Task: estimate the LDA result for the In_Sn defect (site 3 of 3) in NbSn₃S₇Se (P3m1) (1/9 substitution).
Answer: density of states within about 0.4 eV of the Fermi energy 0.351 states/eV per atom